{"formula": "Tl3VCl6", "sg": "P21/c", "xc": "r2SCAN+U+rVV10", "net moment [μB/atom]": 0.20}
{"formula": "Hf2BSb", "sg": "P63/mmc", "xc": "r2SCAN", "states at Fermi level with spin-orbit coupling [per eV per atom]": 0.47}
{"formula": "Ho3Rh9Sn3Si2", "sg": "P-62m", "case": "119Sn Mössbauer spectrum", "xc": "r2SCAN", "isomer shift against CaSnO3 or SnO2 (Sn) [mm/s]": 1.43, "quadrupole splitting (Sn) [mm/s]": -0.35, "field gradient Vzz (Sn) [×10²¹ V/m²]": 4.04, "field gradient's asymmetry (Sn)": 0.54}
{"formula": "FeRh4Pt5", "sg": "Pmmm", "xc": "r2SCAN", "field gradient Vzz (Fe) [×10²¹ V/m²]": 1.77, "field gradient's asymmetry (Fe)": 0.47}
{"formula": "RhPt3Zn4", "sg": "P4/mmm", "xc": "r2SCAN", "reflectance (450 nm) [%]": 51, "reflectance (550 nm) [%]": 55, "reflectance (633 nm) [%]": 57, "reflectance (650 nm) [%]": 56}
{"formula": "PdIrTe3", "sg": "Cmc21", "case": "193Ir Mössbauer spectrum", "xc": "r2SCAN", "isomer shift against Ir metal (Ir) [mm/s]": -0.83}
{"formula": "Sr4InSi", "sg": "C2/c", "xc": "r2SCAN", "field gradient Vzz (In) [×10²¹ V/m²]": 8.82, "field gradient's asymmetry (In)": 0.90, "quadrupole coupling size (In) [MHz]": 165, "highest NQR line (In) [MHz]": 25.6, "field gradient Vzz (Si) [×10²¹ V/m²]": 6.40, "field gradient's asymmetry (Si)": 0.17}
{"formula": "ScNbAs2", "sg": "R3m", "xc": "r2SCAN", "mean Bader charge (Sc) [e]": 1.61, "mean Bader charge (Nb) [e]": 1.22, "mean Bader charge (As) [e]": -1.42}
{"formula": "Er3Cu4Sn4", "sg": "C2/m", "xc": "r2SCAN", "energy of formation [eV/atom]": -0.54}
{"formula": "Ti3Ru4Al", "sg": "R-3m", "xc": "r2SCAN", "mean interband ε2 from 800 to 2500 nm": 13}
{"formula": "LiYP4O12", "sg": "C2/c", "xc": "r2SCAN shifted to the HSE06 gap", "refractive index at 589 nm (along b)": 1.60, "refractive index at 589 nm (perpendicular to the bc plane)": 1.61, "refractive index at 589 nm (along c)": 1.63}
{"formula": "La10Ge3P3", "sg": "P-62m", "xc": "r2SCAN", "reflectance (450 nm) [%]": 42, "reflectance (550 nm) [%]": 42, "reflectance (633 nm) [%]": 47, "reflectance (650 nm) [%]": 48}